DFT results

## PdNiSi2 (Pmc21), (010) surface, 11.7 Å film
GGA-PBE results
remark: doubtful: it includes the strain energy of another functional's geometry
γ_surf: 1.71 J m⁻²

## CuFe (#166), (11-20) surface plane, d_slab = 7.4 Å
GGA-PBEsol results
γ_surf: 2.28 J m⁻²

## GaAl3N4 (Cm), (010) surface, 7.8 Å film
GGA-PBEsol results
γ_surf: 2.27 J m⁻²

## C49 TiSi2 (#63), (001) surface plane, d_slab = 5.3 Å
rVV10 results
remark: doubtful: it includes the strain energy of another functional's geometry
γ_surf: 1.75 J m⁻²

## AuAg2 (#164), (10-11) surface plane, d_slab = 4.8 Å
GGA-PBE results
γ_surf: 0.69 J m⁻²

## ordered In0.8Ga0.2Bi (#119), (100) surface plane, d_slab = 7.2 Å
PET-OMat-S (machine-learned potential) results
γ_surf: 0.26 J m⁻²

## α-MoB2 (P6/mmm), (10-11) surface, 10.2 Å film
PET-OMat-S (machine-learned potential) results
γ_surf: 0.95 J m⁻²

## Ti2NbAl3 (P-3m1), (10-10) surface, 3.9 Å film
GGA-PBE results
remark: doubtful: it includes the strain energy of another functional's geometry
γ_surf: 1.87 J m⁻²

## TiNbGe2Si2 (#5), (100) surface plane, d_slab = 4.3 Å
r2SCAN meta-GGA results
remark: doubtful: it includes the strain energy of another functional's geometry
γ_surf: 1.47 J m⁻²

## ordered InP0.5Sb0.5 (#156), (11-20) surface plane, d_slab = 8.9 Å
GGA-PBE results
γ_surf: 0.30 J m⁻²

## ordered CdSe0.5Te0.5 (#156), (11-20) surface plane, d_slab = 13.3 Å
DFT-LDA results
remark: doubtful: it includes the strain energy of another functional's geometry
γ_surf: 0.35 J m⁻²

## NiAs-type CrTe, (11-20) surface plane, d_slab = 6.1 Å
GGA-PBEsol results
γ_surf: 0.71 J m⁻²

## wurtzite InSb, (10-10) surface plane, d_slab = 4.0 Å
PET-MAD-S 1.6 (machine-learned potential) results
γ_surf: 0.34 J m⁻²

## CuAl3 (#221), (111) surface plane, d_slab = 4.5 Å
SevenNet-0 (machine-learned potential) results
γ_surf: 0.67 J m⁻²

## ordered Ge0.5Si0.5O2 (#109), (110) surface plane, d_slab = 8.6 Å
GGA-PBEsol results
γ_surf: 1.10 J m⁻²

## Sr2OS (#166), (11-20) surface plane, d_slab = 7.8 Å
SevenNet-0 (machine-learned potential) results
γ_surf: 0.58 J m⁻²

## B27 TiSi, (100) surface plane, d_slab = 6.5 Å
GGA-PBE results
γ_surf: 2.28 J m⁻²

## Nb2W2Mo (#12), (100) surface plane, d_slab = 12.9 Å
SevenNet-l3i5 (machine-learned potential) results
γ_surf: 2.61 J m⁻²

## SnGe2SeTe2 (P3m1), (11-20) surface, 4.2 Å film
GGA-PBE results
remark: doubtful: it includes the strain energy of another functional's geometry
γ_surf: 0.13 J m⁻²

## Li4MgHg2Ge (#160), (11-20) surface plane, d_slab = 9.1 Å
r2SCAN+SOC results
remark: doubtful: it includes the strain energy of another functional's geometry
γ_surf: 0.68 J m⁻²

## WMo (Cmmm), (100) surface, 9.4 Å film
PET-OMAD-S (machine-learned potential) results
γ_surf: 3.92 J m⁻²

## Ni, (001) surface plane, d_slab = 10.4 Å
MEAM (force field) results
γ_surf: 1.94 J m⁻²
observed: Ni (Fm-3m): mean surface energy = 2.28 J/m² (crystal-vapor)

## RbGdSe2 (#166), (11-20) surface plane, d_slab = 8.4 Å
MACE-MPA-0 (machine-learned potential) results
γ_surf: 0.54 J m⁻²

## antifluorite Rb2Se (#225), (110) surface plane, d_slab = 11.5 Å
r2SCAN meta-GGA results
γ_surf: 0.24 J m⁻²

## h-MgO (P63/mmc), (0001) surface, 12.7 Å film
revPBE+D3 results
remark: doubtful: it includes the strain energy of another functional's geometry
γ_surf: 1.11 J m⁻²
observed: MgO (Fm-3m): mean surface energy = 1 J/m² (298 K, in vacuum)

## ordered Hf0.5Zr0.5 (#187), (11-20) surface plane, d_slab = 4.8 Å
WC results
remark: doubtful: it includes the strain energy of another functional's geometry
γ_surf: 1.87 J m⁻²

## C11b NbSi2 (I4/mmm), (001) surface, 12.2 Å film
PET-OMat-S (machine-learned potential) results
γ_surf: 1.77 J m⁻²

## CoCuGeSi (#26), (010) surface plane, d_slab = 11.5 Å
GGA-PBEsol results
γ_surf: 1.72 J m⁻²

## ordered Sn0.5Ge0.5Te (#123), (110) surface plane, d_slab = 12.2 Å
MACE-MPA-0 (machine-learned potential) results
γ_surf: 0.09 J m⁻²

## chalcopyrite AgGaS2 (#122), (110) surface plane, d_slab = 18.0 Å
SevenNet-l3i5 (machine-learned potential) results
γ_surf: 0.35 J m⁻²

## β-Si3N4, (0001) surface plane, d_slab = 7.3 Å
PBE+D3 results
remark: doubtful: it includes the strain energy of another functional's geometry
γ_surf: 2.94 J m⁻²
observed: Si3N4 (phase not stated): mean surface energy = 1.8 J/m² (powder, clean, not oxidised)

## PdAl2 (Fm-3m), (111) surface, 6.9 Å film
GGA-PBEsol results
remark: doubtful: it includes the strain energy of another functional's geometry
γ_surf: 1.26 J m⁻²